DFT results

formula, symmetry, case, method, remark, result, measured
In2Ta2CO7, "P-1, no. 2", short dopant–dopant distance, HSE06, -, theoretical maximum bandgap in the neighbourhood of the Fermi energy 2.943 eV; theoretical electronic gap between occupied and empty levels 2.943 eV; E_int of the pair (< 0 for attraction) -5.425 eV, -
AuAgF6, P312, "neutral F vacancy, 24-atom cell, from the pure elements", PBEsol, -, formation enthalpy 1.7 eV, -
(100)-oriented ordered Cd0.8Hg0.2O surface, "C2/m, no. 12", 4.8 Å thick film, r2SCAN, -, surface energy 1.4 J m-2, -
copper metasilicate (CuSiO3), "Pmma, no. 51", -, PBEsol+SOC, not the ground state, highest spin moment of any atom 0.634 μB; max. abs. orbital moment on a single atom 0.065 μB, -
Ti6RuAlC4, P-6m2, "neutral Ti vacancy (site 3 of 3), 48-atom cell", SOGGA11, -, density of states within about 0.4 eV of the Fermi energy 0.419 states/eV per atom, -
Ta3Mo5, "I4mm, no. 107", -, r2SCAN, -, volume 16 Å^3/atom, -
(101)-oriented TaPt surface, "P4/mmm, no. 123", 4.6 Å thick film, r2SCAN, -, surface energy 2.2 J m-2, -
Pb3SSe2, P21/m, "(010) surface, 8.5 Å film", HSEsol, -, theoretical Eg^dir 1.843 eV, -
Au2Ag8Zn, -, "(001) surface slab, ~12 Å thick, indexed on the ordered crystal's axes, outermost Ag replaced by Cu", HSE06, -, density of states within about 0.2 eV of the Fermi energy 0.228 states/eV per atom, -
Sr4Pt3Ga, Pmm2, "neutral Sr vacancy (next to 6 Pt), 32-atom cell", r2SCAN, -, density of states within about 0.4 eV of the Fermi energy 0.422 states/eV per atom, -
(100)-oriented ordered Mg0.5Zn0.5O surface, "P-4m2, no. 115", 11.3 Å thick film, HSE06, -, theoretical bandgap 3.5 eV, Mg0.5Zn0.5O (alloy): band gap 4.5 eV (film)
(110)-oriented CoPt5Ni4 surface, "P4/mmm, no. 123", 7.6 Å thick film, AM05, -, density of states within about 0.2 eV of the Fermi energy 1.535 states/eV per atom; degree of spin polarisation around EF -49.69 %; highest spin moment of any atom 2.001 μB, -
Y2Ni4AuAs3, P-4m2, "neutral Y-on-Ni antisite (site 1 of 3), 30-atom cell, from the pure elements", r2SCAN, -, formation enthalpy 1.2 eV, -
Ba2CuGe2O7, P-421m, "(100) surface, 4.2 Å film", PBEsol+DMFT, -, largest lasting magnetic moment of any d shell in the paramagnetic regime 0.967 μB; highest instantaneous on-site magnetic moment of the d electrons 0.995 μB, -
AgBi3O4Br2, "Amm2, no. 38", "neutral vacancy on the O sublattice, supercell of 30 atoms", PBEsol, -, theoretical maximum bandgap in the neighbourhood of the Fermi energy 1.046 eV; theoretical electronic gap between occupied and empty levels 1.046 eV, -
Mo5Ir4Rh, "P4/mmm, no. 123", -, PBEsol, -, density of states within about 0.4 eV of the Fermi energy 0.628 states/eV per atom, -